{"compound": "thermal atomic layer deposition of MoSi2 on the Si-terminated (10-11) surface of hexagonal MoSi2 using sequential MoOCl4, SiHCl3 and H2 pulses", "system": "doses: 10 Pa for 2 s then 100 Pa for 10 s then 100 Pa for 10 s, with 5 s purges", "method": "a mean-field microkinetic model on r²SCAN+rVV10//rev-vdW-DF2 (worse than guessing on published processes)", "remark": "this model missed its lab check; some by-products' volatility is assumed; saturation is unsure, as dense layers rebuild the surface; etching; that may be false, as this functional puts deposition too far uphill; not yet steady", "net growth per cycle (GPC) of Mo at 300 °C [atoms/nm²]": -0.28, "net growth per cycle (GPC) of Si at 300 °C [atoms/nm²]": -0.57}
{"compound": "zinc-blende AlP", "system": "Ir-for-Al substitution (Ir(Al))", "method": "DD-RSH-CAM", "remark": "spin-orbit coupling matters here, and is left out; less sure for a partly filled d or f shell", "charge-state transition level (2+/1+) referenced to the VBM [eV]": 0.43, "charge-state transition level (2+/1+) under the CBM [eV]": 2.06, "charge-state transition level (1+/0) referenced to the VBM [eV]": 1.08, "charge-state transition level (1+/0) under the CBM [eV]": 1.41, "charge-state transition level (0/1−) referenced to the VBM [eV]": 1.63, "charge-state transition level (0/1−) under the CBM [eV]": 0.86}